Task: estimate the r²SCAN + T-matrix and Boltzmann transport result for an iron interstitial (Fe_i) in monoclinic HfO2 in P21/c, monoclinic (isotropic average, defect density 1e20 cm-3, +3 charge state, 3 unpaired spins, electron-phonon scattering not included) (remark: this method missed its lab check on dopants that give free carriers; the defect's scattering is probably a little low; leaves out scattering by the defect's spin or reorientation; the host's anharmonic force constants fit less well than usual).
Answer: κ_L (300 K, massless defect, IFC perturbation only) 10.3 W/m-K

Q: What does rev-vdW-DF2 give for the loss of one H atom from adsorbed CCHCHCHC to the Ru(0001) surface, leaving CCHCCHC* and H* (remark: this method missed its lab check)?
A: The E_a from the adsorbed reactant is 1.16 eV.

Q: What does PBE0-D3(BJ)//ωB97X-D3(BJ) give for gaseous IrCp(OH2) (name: aqua(cyclopentadienyl)iridium) (remark: not checked against measurements)?
A: The vertical photodetachment energy of the anion (loosely associated fragments) is 1.58 eV.

Task: estimate the r²SCAN on r²SCAN+rVV10 geometries result for a C atom (bonded to 2 O and C) of intact adsorbed tBuCOOH on dried a-SiO2 with strained, exposed Si atoms and 1.4 free OH groups per nm² (adsorbate coverage of 0.69 per nm²) (remark: one small patch, and a learned potential made the glass; the surface is metastable, as it has a lower form; at best metastable, as a reacted form is lower).
Answer: ground-state q_Bader(C) 1.52 e

Task: estimate the ωB97M-V//ωB97X-D3(BJ) result for gaseous MnMe(CO) (name: carbonyl(methyl)manganese) (remark: a structure keeps a stray imaginary mode).
Answer: positive-ion energy change on relaxing from the neutral's geometry -0.62 eV

Q: What does RPBE//rev-vdW-DF2 give for the decomposition SiCl3I* → SiCl3* + I* over Si-terminated IrSi(011), indexed with b < a < c (remark: not checked against measurements)?
A: The ΔE_rxn (species adsorbed separately) is -1.48 eV.

Task: estimate the DFT (r2SCAN) result for a molybdenum interstitial (Mo_i) in Ti2N in P42/mnm, tetragonal (remark: not checked against measurements; a lower, disordered structure isn't counted).
Answer: dissolution energy of Mo, referenced to bulk Mo 6.09 eV

Q: What does CCSD(T)//ωB97X-D3(BJ) give for O⁻ formation from gaseous TaOCl2 by electron-induced ion-pair dissociation, leaving TaCl2⁺ (remark: not checked against measurements)?
A: The thermodynamic threshold (T = 0 K) is 14.57 eV.

Q: What does r²SCAN-D4//ωB97X-D3(BJ) give for the gas-phase dissociative electron attachment e⁻ + Nb(NMe2)3 → Nb(NMe2)2⁻ + NMe2 (remark: not checked against measurements)?
A: The thermodynamic threshold (T = 0 K) is 3.04 eV.

Task: estimate the PBEsol on r²SCAN geometries result for an Sb atom inserted into amorphous Al2O3 (charge state +1, E_F at midgap, averaged over the lowest-energy site of each cell) (remark: not checked against measurements; a learned potential made the glass).
Answer: dissolution energy relative to bulk Sb 2.46 eV and solution energy relative to a free antimony atom -0.64 eV

Q: What does PBEsol ΔSCF on r²SCAN+rVV10 geometries give for an N atom (in a molecule with no bond to the surface; bonded to 2 H and C; accepting an H bond from O) of intact adsorbed aniline on hydroxylated α-Al2O3(0001) surface with 15.3 bridging OH groups per nm² (adsorbate coverage of 0.73 per nm²) (remark: not checked against measurements)?
A: The N 1s XPS chemical shift vs. N bonded to 2 H and C in gas-phase aniline (C6H5NH2) is -0.53 eV.

Task: estimate the RPBE//rev-vdW-DF2 result for the reaction TiI4* + SiH3* → TiI3* + SiH3I* on Si-terminated C49-TiSi2(021) (axes a < c < b) (remark: this method puts whole depositions too far uphill; the surface itself rearranges).
Answer: ΔE_rxn (species adsorbed separately) 0.78 eV

Task: estimate the ωB97M-V//PBE0-D3(BJ) result for gaseous MoCl(NH2)4.
Answer: ground-state spin multiplicity (2S+1) 2

Q: What does B2GP-PLYP-D3(BJ)//ωB97X-D3(BJ) give for the electron-attachment-induced fragmentation of vapor-phase SnFCl2 into SnFCl⁻ and neutral Cl (remark: not checked against measurements)?
A: The thermodynamic threshold (T = 0 K) is 0.30 eV.

Task: estimate the PBEsol ΔSCF on r²SCAN geometries result for a Hf atom (bonded to 4 O at 2.03 to 2.17 Å and 3 W at 3.03 to 3.61 Å; 3.0 Å into the monoclinic HfO2(010) from the electrode's outer plane) in a stack of monoclinic HfO2(010) between W(110) electrodes (remark: atoms' shifts narrowly missed their lab check; one small model of the interface; a final state screened by an electron from the metal, up to 1 eV under the poorly screened one; the oxide's binding energies are probably too high).
Answer: ΔE_B(Hf 4f) relative to HfF4 vapor (solid referred to the Fermi level, vapor to the vacuum level) -8.92 eV

Q: What does PBEsol ΔSCF on r²SCAN geometries give for titanium substituting for gallium (Ti_Ga) in CuAu-I ordered InGaAs2 (In and Ga in alternate (001) planes (the real alloy is mostly random), charge +1, atom: As with 1 Ti at 2.48 Å, 1 Ga at 2.51 Å and 2 In at 2.67 Å, 2.5 Å from the defect) (remark: such values missed their lab check; one k-point can split like atoms by about 0.3 eV)?
A: The As 3d core-level shift (CLS) referenced to the ideal bulk crystal is 0.08 eV.

Q: What does HISS give for one added water molecule (whole or as two hydroxyls) in amorphous In-Zn oxide (In:Zn = 5:1) (at a site beside a void where it rests at charge 0 as two hydroxyls, with O bonded to In at 2.23 Å, In at 2.32 Å, In at 2.50 Å, and O bonded to In at 2.14 Å, In at 2.31 Å, In at 2.41 Å) (remark: a learned potential made the glass; not checked against measurements, and a related check on crystals missed; one site in one model)?
A: The energy of two hydroxyls relative to the intact molecule is -0.56 eV.

Task: estimate the DFT (r2SCAN) result for an O atom (bonded to 2 Ga; 2.74 Å from the defect) at an O vacancy (charge +2; the missing O was bonded to 1 In, 1 Ga and 1 Zn; nearest metals In at 2.2 Å, Zn at 2.7 Å, Ga at 2.8 Å, Zn at 3.0 Å and Zn at 3.2 Å) in reduced-density amorphous InGaZnO4 (ρ = 5.24 g cm⁻³) (remark: not checked against measurements; a learned potential made the glass; without the cell's charged background, about 0.2 eV higher per unit of positive charge; with the core hole its sign may differ).
Answer: initial-state chemical shift of the O 1s binding energy from its mean in the defect-free film -0.35 eV and O 1s binding energy shift without final-state effects, relative to the same atom in the absence of the defect 0.37 eV

Q: What does non-spin-polarized r²SCAN+rVV10//rev-vdW-DF2 give for the reaction cyclo[CCCHCHCH]* → CHCHCHCC* on δ-Ni2Si(100) (remark: the same calculation in rev-vdW-DF2 missed its lab check; these minima needn't be the lowest)?
A: The activation barrier of the forward step, referenced to the local minimum just before the saddle point is 1.319 eV and the reverse activation barrier from the local minimum immediately after the transition state is 0.214 eV.

Task: estimate the PBEsol on HSE06 geometries result for the model's only Zn atom bonded to three O in the amorphous InGaZn4O7 in a stack of amorphous Al2O3 on an amorphous InGaZn4O7 substrate (remark: atoms' shifts narrowly missed their lab check; one small model of the interface).
Answer: initial-state Zn 2p core-level shift relative to the mean line inside amorphous InGaZn4O7 0.87 eV

Task: estimate the transition-state theory on r²SCAN+rVV10 result for a single Co adatom on one layer of pseudomorphic W on Ta(110) (remark: not checked against measurements; the added element's arrangement is assumed).
Answer: adatom hop rate per path along the easy diffusion direction at 25 °C 460 s⁻¹, adatom hop rate per path along the easy diffusion direction at 100 °C 38000 s⁻¹, adatom hop rate per path along the easy diffusion direction at 250 °C 5.9e+06 s⁻¹ and adatom hop rate per path along the easy diffusion direction at 400 °C 9.7e+07 s⁻¹

Task: estimate the PBEsol ΔSCF on r²SCAN+rVV10 geometries result for a C atom (in C6H5CoO; bonded to H, 2 C and Co; one of 5 alike) of the adsorbed product of the step CoCp(CO)2 → Co(C5H5)(CO)* + CO* on pristine Rh(111) (adsorbate coverage of 1.01 per nm²) (remark: not checked against measurements; the product may have lower forms; a charge-transfer final state, so the main line may lie higher).
Answer: core-level C 1s binding-energy shift (relative to C bonded to H, 2 C and Co in gaseous CoCp(CO)2, after adding the adsorbate-free surface's work function) -1.28 eV

Q: What does rev-vdW-DF2 give for Si on Ga's site in free-standing monolayer GaSe (remark: a carrier spreads over the cell; its spin or shape changed in this method; not checked against measurements)?
A: The formation energy when neutral (from diamond-structure Si and solid Ga) is 1.73 eV.

Task: estimate the scalar-relativistic CCSD(T) result for the He–Pt pair (neutral atoms, isolated) (most stable electronic state found, E = 0 for the dissociated atoms) (remark: not checked against measurements).
Answer: interaction energy at a separation of 0.35 Å 700.5 eV, interaction energy at a separation of 0.4 Å 492.6 eV, interaction energy at a separation of 0.45 Å 352.3 eV and interaction energy at a separation of 0.5 Å 255.7 eV

Task: estimate the r²SCAN+rVV10 result for polar orthorhombic Hf0.5Zr0.5O2 (space group 29) with cation-site Ca at 3.12% and compensating O vacancies on 1.56% of the O sublattice ((111) epitaxial film, +1% biaxial strain, alloy modeled by one Zr16Hf15CaO63 SQS) (remark: not checked against measurements).
Answer: calculated VBM–CBM gap (counting any defect levels) 3.95 eV

Task: estimate the DD-PBE0 on HSE06 geometries result for a vacancy on the germanium sublattice (V_Ge) in α-quartz GeO2 (charge -3, spin 1/2, about C1 symmetry, nucleus: O with 2 Ge at 1.74 to 1.91 Å, part of the defect, 3.72 Å from the atom with the most spin) (remark: this charge is never the stable one).
Answer: isotropic hyperfine interaction with the oxygen-17 nucleus 0.00 MHz, anisotropic part b of the ¹⁷O hyperfine interaction (A∥ = a_iso + 2b) -0.21 MHz, ¹⁷O nuclear quadrupole coupling e²Qq/h -6.02 MHz and net spin within the atom's Voronoi cell 0.000 electrons

Q: What does HSE06 + transition-state theory with r²SCAN prefactors give for V_O defect in amorphous In-Ga-Zn oxide, In/Ga/Zn = 2/3/1 (174-atom supercell, sample 7) (remark: a learned potential made the glass; not checked against measurements; a lower path may be missing)?
A: The Arrhenius activation energy of the defect diffusivity (q = +2, 100–400 °C) is 1.79 eV and the log10 of the diffusion prefactor in cm²/s (charge +2, 100 to 400 °C) is -0.3.

Q: What does rev-vdW-DF2 give for a single Mg_Al defect 2.3 Å beneath the Al-terminated (001) surface of θ-CuAl2?
A: The height h of Mg above the top atoms of the bare surface is -2.30 Å, the Mg displacement from the ideal lattice site is 0.03 Å, the closest magnesium–copper contact distance is 2.61 Å, the closest magnesium–aluminum contact distance is 2.78 Å, the QTAIM charge of Mg is 1.47 e and the maximum relaxation distance of any host atom is 0.12 Å.

Task: estimate the hybrid DFT (HSE06) result for an O atom (bonded to 1 C at 1.45 Å and 1 Si at 1.68 Å with an angle of 120°; 4.1 Å from the defect's centre; 0.5 Å into the amorphous SiO2 from the interface at the C face (000-1) of 4H-SiC) at an O vacancy (charge -1; spin moment 1 μB; 1.7 Å into the amorphous SiO2 from the interface at the C face (000-1) of 4H-SiC) in a stack of SiO2 on the polar faces of 4H-SiC (remark: one small model of the interface).
Answer: IAO partial charge on O in the ground state -0.67 e

Task: estimate the ωB97X-D3(BJ) result for the gas-phase TS for Al(CH3)3 + Si(OOH)(OSiH3)3 → Al(OOSi(OSiH3)3)(CH3)2 + CH4 (singlet path; second reactant: a molecular model of a hydroperoxide; surface modeled: silica) (remark: another of the model's groups binds in the highest saddle, which may lie too low).
Answer: length of the breaking Al–C bond 2.13 Å, Mayer bond index of the breaking Al···C bond 0.65, length of the breaking H–O bond 1.26 Å, Mayer bond index of the breaking H···O bond 0.40, Al···O separation in the nascent bond 2.63 Å and Mayer's bond order for the nascent aluminum-oxygen bond 0.05

Q: What does LAK give for TiRe in Pm-3m (r2SCAN structure)?
A: The areal ballistic conductance for transport normal to the (001) plane is 1.24 ×10¹⁵ S/m², the areal ballistic conductance for transport normal to the (110) plane is 1.20 ×10¹⁵ S/m² and the areal ballistic conductance for transport normal to the (111) plane is 1.20 ×10¹⁵ S/m².

Q: What does r²SCAN-D4//PBE0-D3(BJ) give for the gas-phase reaction P(NMe2)2 → P(NMe2) + NMe2 (remark: not checked against measurements)?
A: The bond dissociation enthalpy at 298 K is 256.5 kJ mol⁻¹.